Computed values

With LAK on r2SCAN geometries, we obtain for an O atom (bonded to 2 In and 1 Ga; 3.53 Å from the defect) at interstitial H (charge +1; as a hydroxyl; nearest metals In at 2.6 Å, Zn at 2.7 Å, In at 2.8 Å, Ga at 3.0 Å and In at 3.1 Å) in InGaZnO$_{4}$ (amorphous, low density, 5.53 g/cm³) (remark: such values missed their lab check; a learned potential made the glass) a ¹⁷O QCC (C_Q) of 5.20 MHz. Calculations on S on O's site next to a vacancy of O in α-quartz SiO2 (P3221) (net spin 1 μB at charge -1 and 0 μB at charge -2, in a metastable form at charge -1) with HISS (remark: the same atoms are lower as another defect; it has rearranged away from the named sites; one vibration describes it poorly; the carrier changes its orbital on the way; such barriers missed their lab check, and real ones can be far lower) yield a classical electron-capture energy barrier from the crossing of the configuration-coordinate curves, initial charge -1 of 0.61 eV, a Marcus electron-capture barrier, q = -1 of 0.25 eV and a hole capture barrier from Marcus theory (initial charge state -2) of 2.22 eV. With r2SCAN+rVV10, we obtain for NO/fluorinated α-Al$_{2}$O$_{3}$(0001) (15.3 bridging F nm⁻²) (molecular adsorbate, areal density 0.73 nm⁻²) (remark: not checked against measurements) an E$_{slab}$+ads − E$_{slab}$ − E$_{ads}$,free of -0.12 eV. With DFT-PBEsol, we obtain for the band of the rock of CH3 bonded to C (mixed with the C-C stretch of CH3 bonded to C; the higher in wavenumber of 2 such; 3 modes per cell) at the reacting site after the step Si-H* + Hf(NEtMe)4 → Si-Hf(NEtMe)3* + HNEtMe on Si(111) with each topmost Si atom capped by a single H (1.2 nm² surface cell) (remark: not checked against measurements; the product may have lower forms) an absolute IR intensity A per cell (E-field perpendicular to the surface) of 1.3 km/mol. With DD-RSH-CAM, we obtain for the Li$_\text{i}$ defect in monoclinic HfO$_{2}$ (remark: a lower state may be missing; the carriers may be the host's own; this method missed its lab check on levels) a luminescence band width at 300 K for capture of a hole by the defect with charge 0 of 0.65 eV. Calculations on an O vacancy plus 2 H near the a-SiO$_{2}$/a-InGaZnO$_{4}$ heterointerface, model 2 (distance from interface 1 into the amorphous InGaZnO$_{4}$: 0.5 Å) with DFT-r2SCAN (remark: one site in one model; includes a wider rearrangement of the stack; not checked against measurements) yield a binding energy against dissociation into 2 free H atoms (positive = bound), with charge 0 conserved of 5.74 eV. With r2SCAN+rVV10//rev-vdW-DF2, we obtain for adsorbed cyclo[C(C(C)(CH$_{2}$))CH(O)CC(C)CHCH] on the Ru(0001) surface (remark: the same calculation in rev-vdW-DF2 missed its lab check) a ΔE$_{form}$ with CH$_{4}$, H$_{2}$O and H$_{2}$ gases as the energy reference of 12.44 eV. Calculations on Mo(CO)$_{2}$(ads) → Mo(CO)(ads) + CO(ads) on N-covered Mo(110), initial N coverage 10.7 atoms nm⁻² (supercell area of 1.12 nm²) with rev-vdW-DF2 (remark: this method missed its lab check on clean surfaces' barriers; the surface itself rearranges; the layer has a lower arrangement that the search missed; the barrier may be too high, as the path starts above the reactants' lowest state; the layer rearranges into a higher form than its reference, and a lower one may exist) yield an E$_{TS}$ − E$_{IS}$, with the adsorbed reactant as initial state of 1.61 eV and a reverse barrier height, E$_{b}$,rev, from products at infinite separation on the surface of 2.10 eV.